[r²SCAN] GaKCs₂OS₂ (P2₁/c): density = 3.73 g/cm^3, E_compound − E_competing phases = 11 meV per atom, crystal binding energy relative to isolated atoms = 3.48 eV/atom
[r²SCAN] Ga₂Pt₂TiZrLi₂ (R3m): density = 9.48 g/cm^3, E_compound − E_competing phases = 10 meV per atom, crystal binding energy relative to isolated atoms = 4.71 eV/atom
[vdW-DF-cx] lead sulfide Pb₂S₃ (R-3m): density = 7.08 g/cm^3, E_compound − E_competing phases = 217 meV per atom, electronic density of states at the Fermi level N(E_F) = 0.49 per eV per atom
[r²SCAN+rVV10] Tl2GeTe3 (P21/c): density = 7.35 g/cm^3, E_compound − E_competing phases = -11 meV per atom, crystal binding energy relative to isolated atoms = 2.94 eV/atom [lab value: Tl2GeTe3 (orthorhombic): density = 7.61 g/cm³ (single crystal, calculated from lattice parameters, X-ray)]